Computed values

compound, symmetry, case, functional, remark, result, experimental value
CdHg2ZnS4, "P1, No. 1", -, optB88-vdW, doubtful: it includes the strain energy of another functional's geometry, formation energy -0.64 eV per atom, -
CrBi3Se6S2, "C2/m, No. 12", -, rev-vdW-DF2, doubtful: it relaxed to a cell whose proportions differ from the given one's by over 8%, calculated band gap 0.00 eV, -
Mn3FeCo4, "I4/mmm, No. 139", -, MEAM (force field), -, shear modulus (Hill average) 61.01 GPa; Young's modulus (Hill average) 164.9 GPa; highest zone-centre vibration of the computed cell 261.1 cm⁻¹; Poisson's ratio (Hill average) 0.351; longitudinal speed of sound in a polycrystal 5.672 km/s; transverse speed of sound in a polycrystal 2.714 km/s, -
Ge2H12B2N2, P21/c, -, DFT (LDA), doubtful, hole mass (harmonic mean over directions) 2.507 m_e, -
MnS2, "P6_3mc, No. 186", -, optPBE-vdW, -, density of states within about 0.2 eV of the Fermi level 0.301 states/eV per atom; spin polarisation near the Fermi level -21.31 %; largest spin moment on one atom 2.889 μB, "MnS2 (pyrite, Pa-3): ordered moment 5 μB (for Mn)"
Pb5S2SeTe2, I4mm, -, BLYP, doubtful: it includes the strain energy of another functional's geometry, formation energy -0.52 eV per atom, -
MnFe2CoNi, "Fmm2, No. 42", -1% uniaxial strain along [010], HSE12s, -, density of states within about 0.2 eV of the Fermi level 0.297 states/eV per atom; spin polarisation near the Fermi level -29.77 %; largest spin moment on one atom 3.741 μB, -
PdIn5, "P4/mmm, No. 123", -, PET-OMat-S (machine-learned potential), -, lowest optical phonon at the zone centre (negative if imaginary) 51.87 cm⁻¹, -
SrGa2As2, P63/mmc, on the lattice of SrGa2P2, PET-OMat-S (machine-learned potential), -, elastic constant C44 42.96 GPa; Poisson's ratio (Hill average) 0.268; longitudinal speed of sound in a polycrystal 4.892 km/s; transverse speed of sound in a polycrystal 2.755 km/s; elastic Debye temperature 321.4 K, -
C11H20N2O3, P1, -, HSE06+D3(BJ), -, calculated band gap 6.36 eV, -
MnW3Co8, "P-4m2, No. 115", -, DFT-PBEsol, -, magnetic moment 0.58 μB per atom, -
Ga3S4, "C2/m, No. 12", -, DFT-PBEsol, -, elastic Debye temperature 318.5 K, -
KLuO2, P63/mmc, at 5 GPa, AM05, -, volume 14.4 Å³ per atom, -
KInO2, "R-3m, No. 166", -, DFT (r2SCAN), -, volume 16.9 Å³ per atom, -
ZrMoGaC, P3m1, -, DFT (r2SCAN), -, formation energy -0.52 eV per atom, -
TaNbRu3, "I4mm, No. 107", -, DFT (r2SCAN), -, density 12.24 g/cm³; mean distance to the nearest neighbour 2.626 Å, -
SrFeAl2, "P2_1/m, No. 11", -, DFT-PBEsol, -, magnetic moment 0.00 μB per atom, -
Cu2In2S3Te, "C2, No. 5", at 4 GPa, hybrid DFT (HSE06), -, lattice constant a 12.63 Å; lattice constant b 5.632 Å; lattice constant c 5.605 Å; density 5.400 g/cm³; mean distance to the nearest neighbour 2.368 Å; shortest distance from In to its first shell of neighbours 2.454 Å, -
LuAuSnS3, "Cmcm, No. 63", -, PET-OMat-S (machine-learned potential), -, shear modulus (Hill average) 18.08 GPa; Young's modulus (Hill average) 47.56 GPa; Poisson's ratio (Hill average) 0.315; longitudinal speed of sound in a polycrystal 3.163 km/s; transverse speed of sound in a polycrystal 1.643 km/s; elastic Debye temperature 189.1 K, -
Pb3SSe2, "P-3m1, No. 164", +0.75% biaxial strain in the (0001) plane, DFT (r2SCAN), without LO-TO splitting, highest zone-center phonon 200 cm⁻¹, -
Cs2PdTeO6, "P-3m1, No. 164", -, hybrid DFT (HSE06), -, calculated band gap 3.86 eV, -
MnFe3Co2Pt4, "Pmm2, No. 25", -, HSE03, -, density of states within about 0.2 eV of the Fermi level 0.316 states/eV per atom; spin polarisation near the Fermi level -35.51 %; largest spin moment on one atom 3.902 μB, -
BaAg2GeS3Se, "P2_1, No. 4", -2% biaxial strain in the (100) plane, hybrid DFT (HSE06), -, "calculated smallest direct gap 1.613 eV; energy relative to the unstrained cell 3.592 meV/atom; mean in-plane stress, positive in tension -1.164 GPa", -
AgSbS16F6, C2/c, -, r²SCAN+D3(BJ), doubtful, hole mass (harmonic mean over directions) 3.615 m_e, -